DFT results

manganese tellurite (MnTeO3) in Pnma; r²SCAN+U; calculated energy gap: 3.14 eV
indium telluride (In3Te2) in R-3m; r²SCAN+rVV10; calculated energy gap: 0.00 eV
Y4Zr3O12 in P-1; HSE06 with spin-orbit coupling; calculated energy gap: 5.83 eV
YScO2(O2) in Cm; DFT (r2SCAN); calculated energy gap: 4.10 eV
Ba2TeF2 in I4/mmm; GW (G₀W₀@HSE06); calculated energy gap: 4.29 eV
Ni2P2O7 in C2/m; r²SCAN+U; calculated energy gap: 4.04 eV
Y2O2(O2) in C2/m; hybrid DFT (HSE06); calculated energy gap: 5.74 eV
Na2BaMg(PO4)2 in P-3; hybrid DFT (HSE06); calculated energy gap: 7.09 eV